We ran DFT (PBEsol) on MnCu14Sn in P4/mmm and found that its net magnetic moment μ is 0.26 μB/atom.
When ZrPd2Cu in I4/mmm is calculated with DFT (PBEsol), the DOS near EF (about ±0.2 eV) is 0.386 states/eV per atom and the Fermi velocity averaged over the Fermi surface is 5.211 10⁵ m/s.